hydroxylated w-ZnO(0001) with a bridging OH density of 5.6 nm⁻², band of the bend of OH bonded to Mo and Zn (the higher in wavenumber of 2 such; one mode per cell) at the reacting site after the step O-H* + MoO2Cl2 → O-MoO2Cl* + HCl, A_cell = 1.1 nm² by DFT (PBEsol) (remark: such values missed their lab check in r2SCAN+rVV10; the slab has an unscreened polarization field; the product may have lower forms) → harmonic wavenumber 874 cm^-1
diamond cubic silicon (space group No. 227), O-Pt pair (O_i–Pt_Si), charge +1, Cs symmetry, local vibrational mode: the 2nd highest of 2, mostly of atoms other than the defect's O by RPBE at r²SCAN's lattice → ω_harm (64-site cell, 1 k-point) 580 cm^-1
β-Si3N4 (space group P63/m), C on Si's site next to interstitial H, charge -1, Cs symmetry, local vibrational mode: the highest of 4 found about its light atoms, mainly a stretch of C-H by DFT (r2SCAN) (remark: the defect has a further local mode, which wasn't calculated) → harmonic wavenumber 3024 cm^-1, harmonic vibrational frequency of the deuterated defect (H → D) 2224 cm^-1, harmonic LVM frequency (defect carbon as ¹³C instead of ¹²C) 3015 cm^-1
4H-SiC(0001), with one H on each top Si atom, band of the Si-H stretch of SiH bonded to three C (3 modes per cell) at the reacting site after the step Si-H* + SiMe3(NMe2) → Si-SiMe3* + HNMe2, 1.0 nm² cell by DFT (PBEsol) (remark: the product may have lower forms) → intensity-weighted harmonic frequency ΣI_iω_i/ΣI_i 2198 cm^-1
wurtzite gallium(III) nitride, Si-Li pair (SiGa–LiGa), charge -1, Cs symmetry, local vibrational mode: the 3rd highest of 5 found about its light atoms by PBEsol at r²SCAN's lattice (remark: further local modes may be missing; may lie within the host's longitudinal optical band) → harmonic wavenumber 739 cm^-1
hydroxylated bixbyite In2O3(111), with 3.4 bridging OH per nm², gain peak (mostly the umbrella of CH3 bonded to Si; the higher in wavenumber of 2 such) in the infrared difference spectrum (after less before, reacting groups only, field normal to the surface, 20 cm-1 line width) of the step O-H* + SiMe3(NMe2) → O-SiMe3* + HNMe2, 1.8 nm² cell by r²SCAN+rVV10 (remark: such values missed their lab check in r2SCAN+rVV10; noisy force constants; the product may have lower forms) → harmonic wavenumber 1269 cm^-1
otherwise H-saturated Ge(110) surface, band of the umbrella of SiH3 bonded to Si (one mode per cell) at the reacting site after the step Si2H6(g) → Si2H5* + H* (at two bonded surface atoms (bare Ge and bare Ge)), A_cell = 1.4 nm² by r²SCAN+rVV10 (remark: the product may have lower forms) → harmonic wavenumber 863 cm^-1, harmonic wavenumber with deuterium substituted for hydrogen 637 cm^-1
gaseous TeF3⁺, singlet, cation of: tellurium trifluoride by ωB97X-D3(BJ) → harmonic frequency ω_1 (of 6 modes, lowest first) 228 cm^-1, harmonic frequency ω_2 (of 6 modes, lowest first) 230 cm^-1, harmonic frequency ω_3 (of 6 modes, lowest first) 280 cm^-1, harmonic frequency ω_4 (of 6 modes, lowest first) 764 cm^-1, harmonic frequency ω_5 (of 6 modes, lowest first) 764 cm^-1, harmonic frequency ω_6 (of 6 modes, lowest first) 777 cm^-1
monoclinic hafnia (space group No. 14), N-In pair (NO–InHf), charge +1, at a 3-fold site of O, C1 symmetry, local vibrational mode: the only one, mainly a stretch of O-N by DFT (r2SCAN) (remark: its lab check passed, but had no case like this) → harmonic wavenumber 963 cm^-1, harmonic wavenumber after ¹⁴N → ¹⁵N isotopic substitution at the defect N atom 945 cm^-1, harmonic vibrational frequency with ¹⁸O substituted for ¹⁶O at an O site 1.41 Å from the defect N atom 939 cm^-1
zinc-blende Si0.5Ge0.5, Si interstitial (Si_i), an ordered alloy, charge +2, Td symmetry, local vibrational mode: the highest of 2 found about its light atoms, mostly of atoms other than the defect's Si, 3-fold degenerate by RPBE at r²SCAN's lattice (remark: further local modes may be missing) → ω_harm (64-site cell, 1 k-point) 425 cm^-1
a-SiO2 surface at a coverage of 4.1 OH/nm², band of the O-H stretch of hydrogen-bonded OH bonded to Si (the higher in wavenumber of 2 such; 2 modes per cell) at the reacting site after the step O-SiHCl2* + H2O → O-SiHCl(OH)* + HCl (earlier: SiHCl3 binds at O-H and loses Cl as HCl), A_cell = 1.5 nm² by DFT (PBEsol) (remark: such values missed their lab check in r2SCAN+rVV10; one small patch, and a learned potential made the glass; the product may have lower forms) → intensity-weighted harmonic frequency ΣI_iω_i/ΣI_i 3170 cm^-1
anatase (titania), H-F pair (H_i–F_O), charge +2, C1 but nearly Cs symmetry, local vibrational mode: the 2nd highest of 2, a bend or wag of H across its bond to O by PBEsol at r²SCAN's lattice (remark: the defect's name may not fit its relaxed structure) → harmonic wavenumber 878 cm^-1